DFT results

Crystal	System	Method	Remark	Result
pristine (110) facet of Ta	ordered monolayer of the phosphonic acid C6H2F5O3P (R-PO(OH)2 → RPO3H* + ½ H2, R = pentafluorophenyl), Γ = 4.35 molecules nm⁻², 2/cell	rev-vdW-DF2	this kind of calculation missed its lab check	d$_{SAM}$ (top uncoated-surface atom to top adsorbate atom, excl. H) 8.8 Å
amorphous In-Ga oxide (In:Ga = 3:1)	O atom (of a hydroxyl; neighbours In at 2.19 Å (which has 6 O), In at 2.24 Å (6 O), In at 2.48 Å (6 O); H at 0.979 Å; 0.98 Å from the defect) at interstitial H (charge +1; as a hydroxyl; nearest metals In at 2.5 Å, In at 2.7 Å, In at 2.9 Å, In at 3.0 Å and In at 3.1 Å), 1 eV broadening, energy scale calibrated to ZnO's measured peak	r2SCAN with half a core hole	not checked against measurements; a learned potential made the glass	oxygen K-edge photoabsorption cross section at peak 1 of 3 0.77 Mb; peak absorption cross section at the oxygen K edge (2nd peak out of 3) 0.99 Mb; O K-edge absorption cross section at the 3rd of 3 peaks 0.99 Mb